Simulation summary

ordered W0.5Mo0.5Se2 (P-6m2, #187), neutral Se vacancy defect (next to 3 Mo), 24-atom cell, chemical potentials of the pure elements
functional: PW91
remark: doubtful: it includes the strain energy of another functional's geometry
E_f: 2.71 eV